Computed values

At the optB88-vdW//PBE0-D3(BJ) level, the gas-phase reaction Al(C2H5)2(dmap) → Al(CH3NCH2CH(CH3)O)(C2H5)2 + CH3 (dmap: 1-dimethylamino-2-propoxide) (remark: not checked against measurements) shows a reaction enthalpy at 298 K of 287.8 kJ/mol.
According to CCSD(T)//PBE0-D3(BJ), the gas-phase reaction CFCOH → CHF + CO (remark: not checked against measurements) has a reaction enthalpy at 298 K of 36.2 kJ/mol.
At the r2SCAN-D4//PBE0-D3(BJ) level, the gas-phase reaction BF3 + H2S → BF2(SH) + HF (remark: not checked against measurements) shows a reaction enthalpy at 298 K of 79.2 kJ/mol.
According to r2SCAN-D4//ωB97X-D3(BJ), the gas-phase reaction Al(CH3)3 + Si(OH)(OSiH3)3 → Al(CH3)2(OH) + Si(CH3)(OSiH3)3 (second reactant: a molecular model of a lone silanol; surface modeled: silica) (remark: not checked against measurements) has a reaction enthalpy at 298 K of -40.6 kJ/mol.
According to PBE0-D3(BJ), the gas-phase reaction Al(CH2CHCH2)Cl2 → AlCl2 + CH2CHCH2 (remark: not checked against measurements) has a reaction enthalpy at 298 K of 264.8 kJ/mol and a reaction entropy at 298 K and 1 bar of 165 J/(mol K).
At the CCSD(T)//ωB97X-D3(BJ) level, the vapor-phase conversion of MoOF4 and BH3 into MoH(O)F3 and BH2F by exchange of ligands (remark: not checked against measurements) shows a reaction enthalpy at 298 K of -39.7 kJ/mol.
At the ωB97M(2)//PBE0-D3(BJ) level, the gas-phase reaction ZnMe(NHMe) → ZnHMe + HN=CH2 (remark: not checked against measurements) shows a reaction enthalpy at 298 K of 120.1 kJ/mol.
According to r2SCAN-D4//ωB97X-D3(BJ), the gas-phase abstraction Ru(PhEt)(chd) + OH → Ru(cyclo[C(CH2CH2)CHCHCHCHCH])(chd) + H2O (PhEt: ethylbenzene, chd: 1,3-cyclohexadiene) (remark: the same calculation in ωB97M-V missed its lab check on transition metals' reaction enthalpies) has a reaction enthalpy at 298 K of -76.0 kJ/mol.